Task: estimate the r2SCAN with HSE06 band edges result for C(O) in rhombohedral Ag2Ta4O11 [R-3c] (36f (0.03, 0.28, 0.53), at equilibrium with the competing phases the host would decompose into) (remark: further charges may be stable).
Answer: formation energy at the VBM for charge state +4 -0.73 eV and formation energy at the VBM for charge state +3 1.92 eV

Q: What does r2SCAN with HSE06 band edges give for N(i) in orthorhombic Zn2TaN3 [Cmc21] (chemical potential limit: equilibrium with host decomposition phases)?
A: The formation energy at the VBM for charge state +3 is 1.23 eV.

Task: estimate the r2SCAN with HSE06 band edges result for C(O) in TiO2(B) (4i, frac. coords. 0.26 0 0.15, growth conditions minimizing the defect's E_form) (remark: further charges may be stable).
Answer: formation energy at the VBM for charge state +4 -8.11 eV

Task: estimate the r2SCAN with HSE06 band edges result for Ba(Cs) in triclinic Cs3LiTi7O16 [P1] (1a (0.69, 0.32, 1.02), allowed μi giving the lowest defect ΔHf) (remark: further charges may be stable).
Answer: formation energy at the VBM for charge state +1 -2.95 eV and formation energy at the VBM for charge state 0 0.92 eV

Task: estimate the r2SCAN with HSE06 band edges result for Nb(i) in fergusonite LaNbO4 [C2/c] (under the most favorable growth conditions for the defect).
Answer: formation energy at the VBM for charge state +5 -13.49 eV, formation energy at the VBM for charge state +4 -10.90 eV, formation energy at the VBM for charge state +3 -8.04 eV, formation energy at the VBM for charge state +2 -4.64 eV, formation energy at the VBM for charge state +1 -1.06 eV and formation energy at the VBM for charge state 0 3.24 eV

Q: What does r2SCAN+rVV10 with HSE06 band edges give for Cl on O's site in C8H8O2 [P21/c] (site 4e at 0.11 0.05 0.87, in equilibrium with the phases into which the crystal would decompose) (remark: further charges may be stable)?
A: The formation energy at the VBM for charge state +1 is -0.27 eV.

Q: What does r2SCAN+rVV10 with HSE06 band edges give for Cd(i) in rhombohedral ordered Mg0.5Cd0.5Se [R3m] (under the most favorable growth conditions for the defect) (remark: further charges may be stable)?
A: The formation energy at the VBM for charge state +2 is -1.55 eV and the formation energy at the VBM for charge state +1 is 0.62 eV.

Q: What does r2SCAN with HSE06 band edges give for Nb(Ti) in tetragonal PbTiO3 [P4mm] (under the most favorable growth conditions for the defect) (remark: further charges may be stable)?
A: The formation energy at the VBM for charge state +1 is -1.79 eV and the formation energy at the VBM for charge state 0 is 1.14 eV.